DFT results

Within r2SCAN+rVV10, atomic Cl adsorbed on GaN(0001), with H on three in four of the top Ga atoms (coverage of 0.95 × 10¹⁴ cm⁻²) (remark: a self-trapped state could be lower; the gap nearly closes, so it's sensitive to the cell and method; the slab has an unscreened polarization field; at best metastable, as a reacted form is lower in r2SCAN+rVV10) is found to have a d_min(Cl_ads-Ga_surf) of 2.16 angstrom.